Computed values

harmonic transition-state theory on r2SCAN+rVV10//rev-vdW-DF2 predicts that the reaction MoCp2(NH)* + H* → MoCp(NH)* + CpH* on Mo/N-terminated β-Mo2N(001) (remark: the same calculation in rev-vdW-DF2 missed its lab check on barriers; a lower path, on which other bonds change too, may exist) has a log10 of the reverse rate constant in s⁻¹ at 300 °C, per site at unit coverages of -7.9.